Simulation summary

Nb2Cr3Mo (R-3m, no. 166), +1% (0001) biaxial strain by DFT (PBEsol) → average volume per atom 14.4 Å^3/atom
Mo2WB6 (R-3m) by r2SCAN meta-GGA (remark: without LO-TO splitting) → ω_max(Γ) 899 cm^-1
Ti2PdAl3 (R-3m, no. 166) by r2SCAN meta-GGA → lowest zone-center optical phonon frequency (negative if imaginary) 116.0 cm^-1
AgCuS (Cmcm, no. 63) by HSE06 hybrid DFT → ΔEf -0.24 eV per atom